First-principles data

cadmium(II) fluoride (space group P4₂/mnm) / PBE+U / mean electron mass 0.43 m_e; vs observed: CdF2 (Fm-3m): electron mass = 0.4 m_e
Al4P3As (space group Pm) / DFT-PBEsol (remark: doubtful) / mean electron mass 0.31 m_e
Al₂Ga₅InN₈ (space group I4̄m2) / DFT-PBEsol / mean electron mass 0.18 m_e
AlScYN₃ (space group Imm2) / DFT-PBEsol (remark: doubtful) / mean electron mass 0.28 m_e
Ge3Si (space group P3m1), -1.5% biaxial strain in the (0001) plane / DFT-PBE (remark: doubtful: the gap is so narrow that the bands may be inverted) / mean electron mass 0.18 m_e
YAlO3 (space group R32) / WC / mean electron mass 0.48 m_e
Pb2TiSnO6 (space group P4mm) / vdW-DF-cx (remark: doubtful) / mean electron mass 0.77 m_e
LaGe₂NbO₆ (space group Amm2) / DFT-PBE (remark: doubtful) / mean electron mass 0.94 m_e
CTi3O8 (space group R3m) / DFT-r2SCAN / mean electron mass 1.28 m_e
GeHf5N8 (space group Pm) / PW91 (remark: doubtful) / mean electron mass 0.45 m_e
Zn₆CdCaS₈ (space group P4̄2m) / rSCAN / mean electron mass 0.20 m_e
Au2PbS3 (space group Cc), +1% uniaxial strain along [010], other dimensions held / DFT-PBE / mean electron mass 0.34 m_e
Sb₂SSeI₂ (space group Pmn2₁), (001)-plane biaxial strain: -1% / PBEsol+D3(BJ) (remark: doubtful: the k-points may have missed a band edge, or a crossing of bands) / mean electron mass 0.31 m_e
In2SeS (space group R3m) / PBEsol+D3(BJ) / mean electron mass 0.09 m_e
tin(IV) nitride (space group I4̄3d), at 15 GPa / rSCAN / mean electron mass 0.13 m_e
tetragonal lead titanium oxide, at 16 GPa / DFT-r2SCAN (remark: doubtful) / mean electron mass 0.69 m_e
wurtzite MgS (space group P63mc) / DFT-PBEsol / mean electron mass 0.25 m_e
WTiO₅ (space group I4mm), using the SnWO₅ cell parameters / DFT-PBE (remark: doubtful) / mean electron mass 0.41 m_e
Na₂H₂SbI (space group Pm) / PW91 / mean electron mass 0.11 m_e
aluminium niobate (space group P4̄m2), at 5 GPa / DFT (LDA) (remark: doubtful) / mean electron mass 0.70 m_e
BiLiRb₂Cl₆ (space group P4/mmm), using the Cs₂LiBiCl₆ cell parameters / DFT (LDA) / mean electron mass 0.20 m_e
Mg₄SSeTe₂ (space group Pm) / DFT-PBE / mean electron mass 0.21 m_e
TiSiC₂ (space group P3m1), ordered, space group P3m1, 38% unlike pairs / DFT-PBEsol / mean electron mass 1.03 m_e
Ga2AlP3 (space group Cmc21), +2.4% biaxial strain in the (100) plane / revPBE / mean electron mass 0.35 m_e
rhombohedral aluminium carbide (space group R3̄m), (0001)-plane biaxial strain: +3% / DFT-PBEsol (remark: doubtful) / mean electron mass 0.31 m_e
Ga2Al5As7 (space group C2) / DFT-PBE (remark: doubtful) / mean electron mass 0.09 m_e
orthorhombic barium orthosilicate / DFT-PBEsol / mean electron mass 0.55 m_e
SnCaO₂ (space group P4mm) / PBEsol+D3(BJ) (remark: doubtful: it relaxed to a cell whose proportions differ from the given one's by over 8%) / mean electron mass 0.61 m_e
Cd3HgZn2Te6 (space group P3m1), at 3 GPa / DFT-PBEsol / mean electron mass 0.05 m_e
Ag2ScAlO4 (space group P-3m1) / DFT (LDA) / mean electron mass 0.47 m_e
ScAlO3 (space group R32), -1% uniaxial strain along [0001] / vdW-DF / mean electron mass 1.98 m_e
Ba3Ti2O7 (space group Fmm2), +2% biaxial strain in the (001) plane, other dimensions held / DFT-PBEsol / mean electron mass 1.16 m_e